First-principles data

- Ba2AuSb, (110) film, about 12 Å thick (on the ordered crystal's own axes), with As for the outermost Sb: PBEsol valence band maximum below the vacuum level 2.97 eV
- alpha-Ga2O3 (space group R-3c), Nb substituting for Ga, 1 in 16: SCAN+rVV10 total magnetic moment per cell 1.925 μ_B, maximum spin magnetic moment on a single atom 1.437 μ_B
- In3 Pd1 Rh2 Zr3 (space group P-62m, #189): PBEsol mean atomic volume 18.6 Å³/atom
- As2 B1 Ga3 N2 (space group Cm, #8), neutral arsenic-site vacancy (next to 2 B and 2 Ga), 32-atom cell, from the pure elements: PET-OMat-S (machine-learned potential) energy of formation 1.97 eV
- Fe2 Sc1 V1 (space group P4/mmm, #123): vdW-DF3-opt2 c33 297.9 GPa, c44 67.48 GPa, VRH Poisson's ratio 0.300, longitudinal acoustic velocity (polycrystalline average) 6.588 km/s, S-wave velocity of the polycrystalline material 3.524 km/s, Debye temperature (elastic) 499.5 K
- Ge2 O10 Sb3 (space group C2/m, #12): OFR2 (remark: doubtful: the average over energy may be far from the value at the Fermi level itself, and can even change the other way) DOS near E_F (about ±0.4 eV) 0.194 states/eV per atom
- rhombohedral polonium, (10-10) slab, 9.6 Å film: N12-SX calculated band gap 0.00 eV; vs lab value: bulk Po (β, simple rhombohedral, R-3m): band gap = 0 eV (metallic, no gap)
- Y4SbAsSe2 (space group P2/m): MVS DOS near E_F (about ±0.4 eV) 0.322 states/eV per atom
- Cu1 Ga2 Pd3 (space group P4/mmm, #123), (110) slab, 4.4 Å film: MACE-MPA-0 (machine-learned potential) surface energy σ 0.89 J m-2
- Au1 C2 Hf4 Zn1 (space group P-6m2, #187): HSE12s calculated band gap 0.00 eV
- Ag1 La1 Mg1 Y1 (space group P4mm, #99), (110) slab, 5.3 Å film: r2SCAN DOS near E_F (about ±0.2 eV) 0.857 states/eV per atom
- Hf5 N6 Zr1 (space group R32, #155), neutral interstitial nitrogen, 48-atom cell, from the pure elements: r2SCAN (remark: doubtful) energy of formation 2.83 eV
- Ba4 O10 Ti3 (space group Fmm2, #42), vanadium replacing titanium (site 1 of 2), 1 in 6: PBEsol (remark: doubtful: the moment doesn't fit the electron count, so bands are partly filled on this k-mesh) total magnetic moment per cell 0.875 μ_B, maximum spin magnetic moment on a single atom 0.554 μ_B
- Ag1 Al2 Mn1 (space group P4/mmm, #123), iron replacing manganese, 1 in 8: PBEsol (remark: doubtful: it relaxed to a cell whose proportions differ from the given one's by over 8%) DOS near E_F (about ±0.4 eV) 0.522 states/eV per atom, spin polarization around the Fermi energy -42.00 %, total magnetic moment per cell 10.61 μ_B, maximum spin magnetic moment on a single atom 1.980 μ_B
- KNa4CuO2Se (space group P4/mmm), Sb substituting for Se, 1 in 4: PBEsol calculated largest eigenvalue gap in the neighborhood of the Fermi level 0.958 eV, calculated highest occupied to lowest unoccupied eigenvalue gap 0.000 eV
- IrPdPtAgO6 (space group R3): SevenNet-0 (machine-learned potential) mean atomic volume 12.0 Å³/atom
- F1 Ho1 S1 (space group P4/nmm, #129), (100) slab, 3.7 Å film: EV93 electron affinity 5.34 eV
- ordered Hf0.5Zr0.5O2 (space group I4_1md, #109), neutral oxygen-site vacancy (site 1 of 5), 24-atom cell: EV93 calculated largest eigenvalue gap in the neighborhood of the Fermi level 2.760 eV, calculated highest occupied to lowest unoccupied eigenvalue gap 1.335 eV
- Al1 As5 In5 Sb1 (space group P3m1, #156): r2SCAN lattice parameter a 4.320 Å, c 21.24 Å
- C1 Ge1 Si2 (space group C2, #5), (100) slab, 17.2 Å film: LDA (remark: doubtful: it includes the strain energy of another functional's geometry) surface energy σ 1.22 J m-2
- La2YRh4Sb3 (space group P-4m2), neutral Rh-on-Sb antisite (5-fold site), 30-atom cell: r2SCAN average outward displacement of the defect's nearest neighbors -0.070 Å, maximum host-atom displacement 0.223 Å
- Ag1 Hg1 I1 S1 (space group P2_12_12_1, #19), (010) slab, 11.3 Å film: HSE06 surface energy σ 0.08 J m-2
- Mo4 S5 Se2 Te1 (space group Pm, #6), sheet, 1 layer: r²SCAN+D3(BJ) calculated min. direct gap 1.645 eV
- Ba1 Cu1 Pd1 Si1 (space group R3m, #160), (11-20) slab, 8.4 Å film: MS1 E_vac − E_F 2.93 eV